PBEsol predicts that the band of the Si-O stretch of OH bonded to Si (mixed with the motion of the slab's own bonds; bend of OH bonded to Si; the higher in wavenumber of 2 such; 6 modes per cell) at the reacting site after the step Zr-O-H* + HfCl4 → Zr-O-HfCl3* + HCl (earlier: ZrCl4 binds at O-H and loses Cl as HCl, then H2O replaces the grafted group's Cl with OH, releasing HCl (three times)) on α-cristobalite SiO2(101) with 4.9 single silanols per nm² (1.6 nm² cell) (remark: such values missed their lab check in r2SCAN+rVV10; the product may have lower forms) has an intensity-weighted average harmonic wavenumber of 961 cm-1.